Calculated properties

1T-HfS2 [P-3m1], Si on S's site
functional: r2SCAN+rVV10
remark: this charge state isn't settled
shortest Si–Hf separation, defect charge -1: 2.64 angstrom
Si off-site displacement, q = -1: 0.32 angstrom
shortest Si–Hf separation, defect charge -2: 2.56 angstrom
Si off-site displacement, q = -2: 0.28 angstrom